Simulation summary

Ti3SiN4 (Pm-3m), (100) slab, TiSiN2-terminated, with Ti2N2 beneath by r²SCAN -> E_vac − E_F 4.14 eV
stannite CuZn2GaS4, v_Cu×, Cu-rich chemical potentials by r²SCAN -> energy of formation 0.93 eV
ZnTe (zinc telluride), Al_Zn-v_Zn pair by r²SCAN -> ΔE relative to the closest pair (lowest found, q = -1, d = 6.11 Å) 0.19 eV
Na2PtSe2 (Cmc21), As_Se, 4a (0, 0.22, 0.5), allowed μ_i giving the lowest defect ΔH_f by r2SCAN with HSE06 band edges (remark: further charges may be stable) -> energy of formation for net charge 0 with the electron chemical potential at the VBM 1.17 eV, energy of formation for net charge -1 with the electron chemical potential at the VBM 2.23 eV
Lu2Ru2O7 (Fd-3m), v_Lu×, Lu-rich chemical potentials by r²SCAN -> energy of formation 9.20 eV
Dy(IO3)3 (dysprosium iodate) (P21/c), Ca_Dy, assuming phase equilibrium with the bulk decomposition products by r2SCAN with HSE06 band edges -> defect formation enthalpy with the Fermi energy at midgap 0.40 eV
Pb7SnTe8 (Fm-3m), (311) slab, terminated by half a layer of Pb, with 4 Te beneath by r2SCAN+rVV10 -> γ_avg 0.44 J m-2, average isotropic surface stress (positive = tensile) 0.1 N/m
BaLa2O4 (Fd-3m), Ba vacancy by r2SCAN with HSE06 band edges -> double donor level (1+/2+) above E_v 0.56 eV, double donor level (1+/2+) below E_c 4.28 eV, donor level (0/1+) above E_v 1.11 eV, donor level (0/1+) below E_c 3.73 eV, double acceptor level (2-/1-) above E_v 1.36 eV, double acceptor level (2-/1-) below E_c 3.47 eV